Calculated properties

Sr2Zn7In (P-4m2, tetragonal) | r²SCAN | quadrupole coupling size (In): 123 MHz | highest NQR line (In): 20.5 MHz
SrMgP3O2N5 (P2_1/c, monoclinic) | r²SCAN | quadrupole coupling size (Mg): 7.60 MHz | highest NQR line (Mg): 2.17 MHz
Al2Ge2O7 (C2/m, monoclinic) | r²SCAN | quadrupole coupling size (Ge): 23.5 MHz | highest NQR line (Ge): 3.86 MHz
Cs2Cu3ZrF12 (R-3m, rhombohedral) | r2SCAN+U | quadrupole coupling size (Cu): 119 MHz | highest NQR line (Cu): 59.8 MHz | field gradient Vzz (Zr): 3.32 ×10²¹ V/m² | field gradient's asymmetry (Zr): 0.05 | quadrupole coupling size (Zr): 14.1 MHz | highest NQR line (Zr): 4.24 MHz
SrCu(SeO3)2 (C2/c, monoclinic) | r²SCAN | quadrupole coupling size (Cu): 31.9 MHz | highest NQR line (Cu): 16.1 MHz | field gradient Vzz (Se): -34.6 ×10²¹ V/m² | field gradient's asymmetry (Se): 0.14
BaPt3Al2 (P6/mmm, hexagonal) | r²SCAN | quadrupole coupling size (Al): 7.96 MHz | highest NQR line (Al): 2.39 MHz
Ti3CoAl3Si2 (P-62m, hexagonal) | r²SCAN | quadrupole coupling size (Co): 13.1 MHz | highest NQR line (Co): 2.82 MHz | field gradient Vzz (Al): -1.62 ×10²¹ V/m² | field gradient's asymmetry (Al): 0.34 | quadrupole coupling size (Al): 5.73 MHz | highest NQR line (Al): 1.68 MHz
LaPtCuSn2 (P4/nmm) | r²SCAN | quadrupole coupling size (Cu): 10.9 MHz | highest NQR line (Cu): 5.43 MHz
Tl2U3HfO12 (R-3m, rhombohedral) | r²SCAN | quadrupole coupling size (Hf): 114 MHz | highest NQR line (Hf): 24.5 MHz
ScTi3Ga3 (P6_3/m, hexagonal) | r²SCAN | quadrupole coupling size (Ti): 13.0 MHz | highest NQR line (Ti): 2.79 MHz | field gradient Vzz (Ga): 5.27 ×10²¹ V/m² | field gradient's asymmetry (Ga): 0.57 | quadrupole coupling size (Ga): 21.8 MHz | highest NQR line (Ga): 11.5 MHz
BeAlH5 (P2_1, monoclinic) | r²SCAN | quadrupole coupling size (Al): 1.13 MHz | highest NQR line (Al): 0.334 MHz
La2Ir5B4 (Fmmm) | r²SCAN | quadrupole coupling size (B): 0.670 MHz | highest NQR line (B): 0.357 MHz
Ca2RuSn3 (P6_3/mmc, hexagonal) | r²SCAN | quadrupole coupling size (Ru): 40.0 MHz | highest NQR line (Ru): 12.0 MHz | field gradient Vzz (Sn): -21.6 ×10²¹ V/m² | field gradient's asymmetry (Sn): 0.12
C4HF3N2O (P21/c) | r2SCAN+rVV10 | quadrupole coupling size (O): 7.70 MHz | highest NQR line (O): 2.10 MHz
Ti4NbN (C2/c, monoclinic) | r²SCAN | quadrupole coupling size (N): 0.664 MHz | highest NQR line (N): 0.517 MHz
Ca3Pd2In3 (P-62m, hexagonal) | r²SCAN | quadrupole coupling size (Pd): 187 MHz | highest NQR line (Pd): 56.2 MHz | field gradient Vzz (In): 10.7 ×10²¹ V/m² | field gradient's asymmetry (In): 0.93 | quadrupole coupling size (In): 200 MHz | highest NQR line (In): 30.9 MHz
Cs2PtI4Br2 (I4/mmm, tetragonal) | r2SCAN+rVV10 | quadrupole coupling size (I): 1367 MHz | highest NQR line (I): 410 MHz | field gradient Vzz (Br): 56.3 ×10²¹ V/m² | field gradient's asymmetry (Br): 0.00 | quadrupole coupling size (Br): 420 MHz | highest NQR line (Br): 210 MHz
CaCuSb (P6_3/mmc, hexagonal) | r²SCAN | quadrupole coupling size (Cu): 38.6 MHz | highest NQR line (Cu): 19.3 MHz | field gradient Vzz (Sb): -4.96 ×10²¹ V/m² | field gradient's asymmetry (Sb): 0.00 | quadrupole coupling size (Sb): 65.1 MHz | highest NQR line (Sb): 19.5 MHz
NaBrF2 (P6_3/mmc, hexagonal) | r²SCAN | quadrupole coupling size (Br): 1183 MHz | highest NQR line (Br): 592 MHz | field gradient Vzz (F): 17.9 ×10²¹ V/m² | field gradient's asymmetry (F): 0.00
Mg4In3Ga3 (I-43d, cubic) | r²SCAN | quadrupole coupling size (In): 104 MHz | highest NQR line (In): 17.4 MHz | field gradient Vzz (Ga): -5.23 ×10²¹ V/m² | field gradient's asymmetry (Ga): 0.00 | quadrupole coupling size (Ga): 21.6 MHz | highest NQR line (Ga): 10.8 MHz
La2CrVS6 (P2_1/c, monoclinic) | r²SCAN | quadrupole coupling size (Cr): 7.48 MHz | highest NQR line (Cr): 3.84 MHz | field gradient Vzz (V): 5.01 ×10²¹ V/m² | field gradient's asymmetry (V): 0.35 | quadrupole coupling size (V): 6.30 MHz | highest NQR line (V): 1.33 MHz
CoV2F9 (C2, monoclinic) | r2SCAN+U | quadrupole coupling size (V): 8.27 MHz | highest NQR line (V): 1.62 MHz
EuPdGa3 (Cmcm) | r²SCAN | quadrupole coupling size (Pd): 66.7 MHz | highest NQR line (Pd): 19.3 MHz
NaLiPbCl4 (Imma, orthorhombic) | r2SCAN+rVV10 | quadrupole coupling size (Li): 0.051 MHz | highest NQR line (Li): 0.028 MHz | field gradient Vzz (Pb): -7.14 ×10²¹ V/m² | field gradient's asymmetry (Pb): 0.04
LiDyS2 (R-3m, rhombohedral) | r²SCAN | quadrupole coupling size (S): 0.471 MHz | highest NQR line (S): 0.236 MHz
Ba3La3ScTe8 (R-3m, rhombohedral) | r2SCAN+rVV10 | quadrupole coupling size (La): 10.3 MHz | highest NQR line (La): 2.16 MHz | field gradient Vzz (Sc): -0.23 ×10²¹ V/m² | field gradient's asymmetry (Sc): 0.00 | quadrupole coupling size (Sc): 1.22 MHz | highest NQR line (Sc): 0.262 MHz
TlSrIO6 (P312, trigonal) | r²SCAN | quadrupole coupling size (O): 8.55 MHz | highest NQR line (O): 2.42 MHz
Sc2CoCuIn4 (Amm2, orthorhombic) | r²SCAN | quadrupole coupling size (Cu): 14.1 MHz | highest NQR line (Cu): 7.35 MHz
CuGa2Al (P2_1/m, monoclinic) | r²SCAN | quadrupole coupling size (Ga): 10.9 MHz | highest NQR line (Ga): 5.47 MHz | field gradient Vzz (Al): -2.44 ×10²¹ V/m² | field gradient's asymmetry (Al): 0.84 | quadrupole coupling size (Al): 8.65 MHz | highest NQR line (Al): 2.35 MHz
LaBSe3 (Pna21) | r²SCAN | quadrupole coupling size (B): 2.31 MHz | highest NQR line (B): 1.16 MHz
BaPd3Ga2 (P6/mmm, hexagonal) | r²SCAN | quadrupole coupling size (Pd): 104 MHz | highest NQR line (Pd): 29.7 MHz | field gradient Vzz (Ga): -6.88 ×10²¹ V/m² | field gradient's asymmetry (Ga): 0.00 | quadrupole coupling size (Ga): 28.5 MHz | highest NQR line (Ga): 14.2 MHz
CsLiBeBr4 (P2_1/m, monoclinic) | r2SCAN+rVV10 | quadrupole coupling size (Li): 0.013 MHz | highest NQR line (Li): 0.007 MHz | field gradient Vzz (Be): -0.12 ×10²¹ V/m² | field gradient's asymmetry (Be): 0.96 | quadrupole coupling size (Be): 0.153 MHz | highest NQR line (Be): 0.088 MHz